r2SCAN+rVV10 gives amorphous 55.6B2O3·25Al2O3·14.8GeO2·4.6P2O5 (remark: a learned potential made the glass) a volumetric mass density of 2.388 g cm⁻³, a modulus of elasticity in tension of 52.137 GPa, a mean cation coordination number of 3.530, a bond length (mean) of 1.548 Å and a formation energy per atom of -2.591 eV per atom.

r2SCAN+rVV10 gives amorphous 81SnO2·8.3Ga2O3·5.4Al2O3·5.4In2O3 (remark: a learned potential made the glass) a density d of 6.20 g cm⁻³.

r²SCAN predicts that amorphous Si46La41Ta13 oxide (remark: a learned potential made the glass) has a formation energy per atom of -3.290 eV per atom.

HSE06 gives the bromine interstitial in amorphous Si42.86N57.14 (at.%) (avg. over sites) (remark: this method failed its lab check in oxides; a learned potential made the glass) a U_eff = E(q+1) + E(q−1) − 2E(q) at q = 0 of -0.11 eV.

r2SCAN+rVV10 predicts that amorphous 41.9SnO2·16.3In2O3·20.9ZnO·20.9ZrO2 (remark: a learned potential made the glass; this method failed its lab check; its conductivities tend to be low) has an Allen-Feldman thermal conductivity at 300 K of 0.853 W m⁻¹ K⁻¹ and a 300 K thermal diffusivity of 0.339 mm²/s.

r2SCAN+rVV10 gives amorphous (In2O3)0.299(Ga2O3)0.276(SnO2)0.425 (remark: a learned potential made the glass; this method failed its lab check; its conductivities tend to be low) an Allen-Feldman thermal conductivity at 600 K of 0.920 W m⁻¹ K⁻¹.

r2SCAN+rVV10 gives amorphous Al61Si39 oxide (remark: a learned potential made the glass) a density d of 2.75 g cm⁻³.

r²SCAN predicts that amorphous Ni55Al14B11N20 (remark: a learned potential made the glass) has a harmonic specific heat at 100 K of 0.247 J g⁻¹ K⁻¹, a harmonic specific heat at 150 K of 0.351 J g⁻¹ K⁻¹, a harmonic specific heat at 200 K of 0.421 J g⁻¹ K⁻¹, a harmonic specific heat at 250 K of 0.468 J g⁻¹ K⁻¹, a harmonic specific heat at 300 K of 0.502 J g⁻¹ K⁻¹ and a harmonic specific heat at 400 K of 0.543 J g⁻¹ K⁻¹.